AlNb3N4 in Pm-3m; r2SCAN, for the best-conducting or the mean polarisation (remark: above a zero of ε1 at 3.52 eV that is too damped to count); lowest plasmon energy (best-conducting or mean polarization) 15.21 eV
MgZr4C3 in R-3m; r2SCAN, for the best-conducting or the mean polarisation (remark: above a zero of ε1 at 0.55 eV that is too damped to count); lowest plasmon energy (best-conducting or mean polarization) 16.10 eV
Ca6Zn2In in Immm; r2SCAN+rVV10, for the best-conducting or the mean polarisation (remark: above a zero of ε1 at 0.57 eV that is too damped to count); lowest plasmon energy (best-conducting or mean polarization) 10.19 eV
Er2Cu2Pb in Cmmm; r2SCAN, for the best-conducting or the mean polarisation; lowest plasmon energy (best-conducting or mean polarization) 13.55 eV
orthorhombic platinum monogermanide, wavelength: 1064, thickness: 10; r2SCAN, for the best-conducting or the mean polarisation (remark: above a zero of ε1 at 1.43 eV that is too damped to count); lowest plasmon energy (best-conducting or mean polarization) 19.09 eV
Ti4CN in P2_1/c; r2SCAN+rVV10, for the best-conducting or the mean polarisation (remark: above a zero of ε1 at 1.58 eV that is too damped to count); lowest plasmon energy (best-conducting or mean polarization) 15.14 eV
Pt4Si in P4/nmm; r2SCAN+rVV10, for the best-conducting or the mean polarisation (remark: above a zero of ε1 at 7.08 eV that is too damped to count); lowest plasmon energy (best-conducting or mean polarization) 19.28 eV
Ti2CS in P6_3/mmc; r2SCAN, for the best-conducting or the mean polarisation (remark: above a zero of ε1 at 2.41 eV that is too damped to count); lowest plasmon energy (best-conducting or mean polarization) 9.47 eV
Ba2PdGa in R3m; r2SCAN, for the best-conducting or the mean polarisation (remark: above a zero of ε1 at 0.79 eV that is too damped to count); lowest plasmon energy (best-conducting or mean polarization) 6.09 eV
Ti4NbIn3 in I4/mmm; r2SCAN, for the best-conducting or the mean polarisation (remark: above a zero of ε1 at 0.23 eV that is too damped to count); lowest plasmon energy (best-conducting or mean polarization) 14.63 eV
Ti3Si2 in P4/mbm; r2SCAN, for the best-conducting or the mean polarisation (remark: above a zero of ε1 at 0.94 eV that is too damped to count); lowest plasmon energy (best-conducting or mean polarization) 18.52 eV
ordered Zr0.5Ti0.5Zn in Fm-3m; r2SCAN, for the best-conducting or the mean polarisation (remark: above a zero of ε1 at 0.14 eV that is too damped to count); lowest plasmon energy (best-conducting or mean polarization) 15.21 eV
monoclinic UFeGe in P2_1/m; r2SCAN, for the best-conducting or the mean polarisation; lowest plasmon energy (best-conducting or mean polarization) 16.22 eV
Y5Cu2Te2 in Cmce; r2SCAN+rVV10, for the best-conducting or the mean polarisation (remark: above a zero of ε1 at 0.28 eV that is too damped to count); lowest plasmon energy (best-conducting or mean polarization) 14.44 eV
Y2Zn2Te in P-6m2, wavelength: 633, thickness: 10; r2SCAN+rVV10, for the best-conducting or the mean polarisation (remark: above a zero of ε1 at 1.87 eV that is too damped to count); lowest plasmon energy (best-conducting or mean polarization) 13.91 eV
Nd4SbTe3 in Cmmm; r2SCAN+rVV10, for the best-conducting or the mean polarisation; lowest plasmon energy (best-conducting or mean polarization) 1.70 eV
AuGeTe in Pmn2_1, wavelength: 633, thickness: 10; r2SCAN, for the best-conducting or the mean polarisation; lowest plasmon energy (best-conducting or mean polarization) 1.10 eV
Hf5Sn4 in P63/mcm; r2SCAN+rVV10, for the best-conducting or the mean polarisation (remark: above a zero of ε1 at 1.38 eV that is too damped to count); lowest plasmon energy (best-conducting or mean polarization) 16.62 eV
ZrMoAl in Cmcm; r2SCAN, for the best-conducting or the mean polarisation (remark: above a zero of ε1 at 0.93 eV that is too damped to count); lowest plasmon energy (best-conducting or mean polarization) 17.91 eV
Sm9Ga4 in I4/m; r2SCAN, for the best-conducting or the mean polarisation (remark: above a zero of ε1 at 0.10 eV that is too damped to count); lowest plasmon energy (best-conducting or mean polarization) 13.00 eV
BaPd4Ga6 in P-6m2; r2SCAN, for the best-conducting or the mean polarisation (remark: above a zero of ε1 at 3.07 eV that is too damped to count); lowest plasmon energy (best-conducting or mean polarization) 12.66 eV
SrGa3Ge in I4mm, wavelength: 633, thickness: 10; r2SCAN+rVV10, for the best-conducting or the mean polarisation; lowest plasmon energy (best-conducting or mean polarization) 13.27 eV
L12 Fe3Ge; r2SCAN, for the best-conducting or the mean polarisation (remark: above a zero of ε1 at 3.94 eV that is too damped to count); lowest plasmon energy (best-conducting or mean polarization) 18.57 eV
TiW3 in Fm-3m; r2SCAN, for the best-conducting or the mean polarisation (remark: above a zero of ε1 at 1.90 eV that is too damped to count); lowest plasmon energy (best-conducting or mean polarization) 15.47 eV
Ru2CuAl3 in P-3m1; r2SCAN, for the best-conducting or the mean polarisation (remark: above a zero of ε1 at 1.34 eV that is too damped to count); lowest plasmon energy (best-conducting or mean polarization) 20.96 eV
Nb5Sb4 in I4/m; r2SCAN, for the best-conducting or the mean polarisation (remark: above a zero of ε1 at 0.39 eV that is too damped to count); lowest plasmon energy (best-conducting or mean polarization) 18.64 eV
TaV4Sb4 in I4/m; r2SCAN+rVV10, for the best-conducting or the mean polarisation (remark: above a zero of ε1 at 0.20 eV that is too damped to count); lowest plasmon energy (best-conducting or mean polarization) 18.48 eV
ScAgIn2 in P4/mmm; r2SCAN, for the best-conducting or the mean polarisation; lowest plasmon energy (best-conducting or mean polarization) 11.80 eV
MnCoGe in Pnma; r2SCAN, for the best-conducting or the mean polarisation (remark: above a zero of ε1 at 0.46 eV that is too damped to count); lowest plasmon energy (best-conducting or mean polarization) 19.63 eV
Pt5B2 in C2/c, wavelength: 633, thickness: 10; PBEsol, for the best-conducting or the mean polarisation (remark: above a zero of ε1 at 2.36 eV that is too damped to count); lowest plasmon energy (best-conducting or mean polarization) 23.35 eV
Ta3Mo in Immm; r2SCAN, for the best-conducting or the mean polarisation (remark: above a zero of ε1 at 2.06 eV that is too damped to count); lowest plasmon energy (best-conducting or mean polarization) 14.55 eV
δ′-niobium nitride in P6_3/mmc; r2SCAN, for the best-conducting or the mean polarisation (remark: above a zero of ε1 at 0.91 eV that is too damped to count); lowest plasmon energy (best-conducting or mean polarization) 12.36 eV